Calculated properties

| Compound | System | Theory | Remark | Result |
|---|---|---|---|---|
| a (111) superlattice of perovskite BaTiO3 and BaSnO3 | 2 and 2 cation planes in turn, stress-free, space group R-3m, pseudocubic axes a ≤ b ≤ c | r2SCAN+rVV10 | this method missed its lab check; its symmetry isn't settled | soft-mode frequency along a 16 cm-1; soft-mode frequency along b 16 cm-1; soft-mode frequency along c 16 cm-1; soft-mode share of the ionic permittivity along a 0.99; soft-mode share of the ionic permittivity along b 0.99; soft-mode share of the ionic permittivity along c 0.99 |
| wurtzite GaN | Be-Fe pair (Beᵢ–Fe(Ga)), charge +1, spin 2, about Cs symmetry, nucleus: Ga with 4 N at 1.92 to 1.96 Å, 3.23 Å from the atom with the most spin | DD-PBE0 on HSE06 geometries | - | quadrupole coupling eQVzz/h of ⁶⁹Ga 5.09 MHz; net spin on the atom (in its Voronoi cell) 0.009 electrons |